C<sub>12</sub>H<sub>6</sub>N<sub>4</sub>O<sub>2</sub>S in P-1 was studied in r2SCAN+rVV10, where its electron mass (at 20° from [111]) equals 2.3 m_e, its electron mass (at 23° from [01−1]) equals 2.8 m_e and its electron mass (at 36° from the normal to the bc plane) equals 4.0 m_e.